First-principles data

Compound  Symmetry  Method  BaPd2P4–BaNi2P4 mixing energy (I4/mmm endmembers as reference) [meV/atom]
tetragonal BaNiPdP4  I-4m2  GGA-PBEsol  13.68